Computed values

At the DFT (r2SCAN) level, neutral antisite Bi on the vanadium sublattice in V2Pd9Bi (P4/mmm) (24-atom cell) shows a density of states within about 0.4 eV of the Fermi level of 0.604 states/eV per atom, a spin polarisation near the Fermi level of 40.90 %, a net spin moment of the cell of 5.083 μB and a largest spin moment on one atom of 1.914 μB.
According to hybrid DFT (HSE06), a (11-20) film of KTl (about 11 Å thick, with Hg for the outermost Tl) (remark: doubtful: this k-mesh is coarse for a metal) has a work function of 2.66 eV.
At the hybrid DFT (HSE06) level, Mo-site Cr (next to 3 Se and 3 Te) in a sheet of TaMoSe3Te (1 in 6) shows a computed widest gap near the Fermi level of 0.465 eV, a computed gap between filled and empty levels of 0.465 eV, a net spin moment of the cell of 0.000 μB and a largest spin moment on one atom of 2.897 μB.
According to MACE-MPA-0 (machine-learned potential), MoCo2 (P6_3/mmc) has a bulk modulus of 211 GPa.
According to HISS, the (010) surface of Sc2FeSi2 (C2/m) (5.9 Å film) has a density of states within about 0.2 eV of the Fermi level of 0.276 states/eV per atom, a spin polarisation near the Fermi level of -7.60 % and a largest spin moment on one atom of 2.888 μB.
According to SevenNet-0 (machine-learned potential), VMo8 (I4/mmm) (remark: without LO-TO splitting) has a highest zone-center phonon of 187 cm-1.
At the DFT (r2SCAN) level, Sc3Te (Cmcm) shows a density of 4.595 g/cm³, a mean distance to the nearest neighbour of 2.940 Å, a lattice constant a of 3.743 Å, a lattice constant b of 11.32 Å, a lattice constant c of 8.952 Å and a mean distance from Te to its 8 nearest neighbours of 2.951 Å.
According to DFT (r2SCAN), S-site As (site 2 of 2) in Pb4S3Te (Cmmm) (1 in 12) has a lattice constant a of 8.627 Å, a lattice constant b of 12.21 Å, a lattice constant c of 4.347 Å, a mean distance from the doped site to its 6 nearest neighbours of 2.953 Å and a change in volume per atom of -0.178 %.